{"compound": "Zn2InGaAl2O8", "space_group": "Pm", "method": "MACE-MPA-0 (machine-learned potential)", "remark": "without LO-TO splitting", "maximum zone-center phonon frequency (no LO-TO splitting) [cm⁻¹]": 645}
{"compound": "Pb2HfRuO6", "space_group": "Fm-3m", "system": "uniaxial strain ∥ [110]: +1.5%", "method": "DFT-PBEsol", "net magnetic moment μ [μB/atom]": 0.2}